First-principles data

formula & space group & functional & result \\
\hline
Mg4IrPdIn2 & P-6m2 & r2SCAN & principal component of the electric field gradient at the palladium site 1.84 ×10²¹ V/m²; EFG asymmetry (Pd) 0.00; magnitude of e²qQ/h at the Pd site 29.4 MHz; highest Pd NQR frequency 8.81 MHz \\
DyPdGa2 & Cmcm & r2SCAN & principal component of the electric field gradient at the palladium site -4.15 ×10²¹ V/m²; EFG asymmetry (Pd) 0.82; magnitude of e²qQ/h at the Pd site 66.2 MHz; highest Pd NQR frequency 18.0 MHz; principal component of the electric field gradient at the gallium site 3.82 ×10²¹ V/m²; EFG asymmetry (Ga) 0.26 \\
TiGeO4 & Cmmm & r2SCAN & principal component of the electric field gradient at the titanium site 2.23 ×10²¹ V/m²; EFG asymmetry (Ti) 0.44; magnitude of e²qQ/h at the Ti site 13.3 MHz; highest Ti NQR frequency 2.79 MHz; principal component of the electric field gradient at the germanium site -3.84 ×10²¹ V/m²; EFG asymmetry (Ge) 0.60 \\
C₁₀H₁₁NO₄ & No. 2 & r2SCAN+rVV10 & principal component of the electric field gradient at the nitrogen site -2.51 ×10²¹ V/m²; EFG asymmetry (N) 0.03; magnitude of e²qQ/h at the N site 1.24 MHz; highest N NQR frequency 0.941 MHz \\
CaY₇ & No. 225 & r2SCAN & principal component of the electric field gradient at the calcium site 0.93 ×10²¹ V/m²; EFG asymmetry (Ca) 0.00; magnitude of e²qQ/h at the Ca site 0.920 MHz; highest Ca NQR frequency 0.197 MHz \\
Cs₂PbCd₂S₄ & No. 12 & r2SCAN+rVV10 & principal component of the electric field gradient at the cadmium site -7.71 ×10²¹ V/m²; EFG asymmetry (Cd) 0.84 \\
Ti3Rh2Zn & P-3m1 & r2SCAN & principal component of the electric field gradient at the rhodium site 2.24 ×10²¹ V/m²; EFG asymmetry (Rh) 0.00; principal component of the electric field gradient at the zinc site -1.72 ×10²¹ V/m²; EFG asymmetry (Zn) 0.00; magnitude of e²qQ/h at the Zn site 5.06 MHz; highest Zn NQR frequency 1.52 MHz \\
GdNiSb₂ & No. 129 & r2SCAN & principal component of the electric field gradient at the gadolinium site -3.71 ×10²¹ V/m²; EFG asymmetry (Gd) 0.00; magnitude of e²qQ/h at the Gd site 114 MHz; highest Gd NQR frequency 56.9 MHz; principal component of the electric field gradient at the nickel site 1.08 ×10²¹ V/m²; EFG asymmetry (Ni) 0.00 \\
CeCo4B4-type LuRh₄B₄ & - & r2SCAN & principal component of the electric field gradient at the lutetium site -15.4 ×10²¹ V/m²; EFG asymmetry (Lu) 0.00; magnitude of e²qQ/h at the Lu site 1303 MHz; highest Lu NQR frequency 279 MHz; principal component of the electric field gradient at the rhodium site -3.01 ×10²¹ V/m²; EFG asymmetry (Rh) 0.44 \\
CsSbPoO₆ & No. 74 & r2SCAN & principal component of the electric field gradient at the cesium site 0.50 ×10²¹ V/m²; EFG asymmetry (Cs) 0.60; magnitude of e²qQ/h at the Cs site 0.042 MHz; highest Cs NQR frequency 0.009 MHz; principal component of the electric field gradient at the antimony site -6.35 ×10²¹ V/m²; EFG asymmetry (Sb) 0.17 \\
BaAgPuO₅ & No. 15 & r2SCAN+U & principal component of the electric field gradient at the silver site -11.5 ×10²¹ V/m²; EFG asymmetry (Ag) 0.57; principal component of the electric field gradient at the barium site 13.5 ×10²¹ V/m²; EFG asymmetry (Ba) 0.15; magnitude of e²qQ/h at the Ba site 77.2 MHz; highest Ba NQR frequency 38.8 MHz \\
Mg₃ZrRh₃ & No. 65 & r2SCAN & principal component of the electric field gradient at the zirconium site 7.85 ×10²¹ V/m²; EFG asymmetry (Zr) 0.91; magnitude of e²qQ/h at the Zr site 33.4 MHz; highest Zr NQR frequency 8.97 MHz \\
ScTi₂P & No. 63 & r2SCAN & principal component of the electric field gradient at the scandium site -1.66 ×10²¹ V/m²; EFG asymmetry (Sc) 0.68; magnitude of e²qQ/h at the Sc site 8.83 MHz; highest Sc NQR frequency 1.80 MHz; principal component of the electric field gradient at the titanium site -1.71 ×10²¹ V/m²; EFG asymmetry (Ti) 0.68 \\
Cr2O3 & R-3c & r2SCAN+U & principal component of the electric field gradient at the chromium site -0.007 ×10²¹ V/m²; EFG asymmetry (Cr) 0.00; magnitude of e²qQ/h at the Cr site 0.027 MHz; highest Cr NQR frequency 0.013 MHz; principal component of the electric field gradient at the oxygen site -4.00 ×10²¹ V/m²; EFG asymmetry (O) 0.36 \\
La3ScNi8 & R3m & r2SCAN & principal component of the electric field gradient at the scandium site -0.22 ×10²¹ V/m²; EFG asymmetry (Sc) 0.00; magnitude of e²qQ/h at the Sc site 1.19 MHz; highest Sc NQR frequency 0.255 MHz \\
NaAcSn₂Br₈ & No. 10 & r2SCAN+rVV10 & principal component of the electric field gradient at the sodium site 0.43 ×10²¹ V/m²; EFG asymmetry (Na) 0.02; magnitude of e²qQ/h at the Na site 1.08 MHz; highest Na NQR frequency 0.538 MHz; principal component of the electric field gradient at the actinium site 8.46 ×10²¹ V/m²; EFG asymmetry (Ac) 0.78 \\